crystal; space group; functional; remark; result
Fe5PtPd2Ni2; P4mm; DFT (PBEsol); -; "elastic stiffness constant C13 165.1 GPa; elastic stiffness constant C33 299.2 GPa; elastic stiffness constant C44 127.0 GPa; highest spin moment of any atom 2.908 μB; Poisson's ratio from the Hill-averaged bulk and shear moduli 0.298"
MnFe2PtNi2; P4mm; DFT (PBEsol); not the ground state; "elastic stiffness constant C13 160.8 GPa; elastic stiffness constant C33 290.1 GPa; elastic stiffness constant C44 124.2 GPa; highest spin moment of any atom 3.269 μB; Poisson's ratio from the Hill-averaged bulk and shear moduli 0.290; longitudinal sound speed in the polycrystalline material 5.307 km/s"